DFT results

Formula  Case  Method  Remark  Solute segregation energy to the lowest-energy site from a substitutional site in bulk Ir (negative if bound) [eV]
Ge at the Σ11 (113)[1-10] symmetric tilt grain boundary of fcc Ir  solute concentration at the boundary of 1 atom/0.86 nm²  PBEsol  the same calculation in r2SCAN missed its lab check  -0.58